DFT results

V_O in low-density a-InGaZnO4 (5.53 g/cm³), averaged over O sites coordinated by 3 In by DFT-r2SCAN (remark: a learned potential made the glass; not checked against measurements) → site energy relative to the O-site mean in charge state +2 -0.22 eV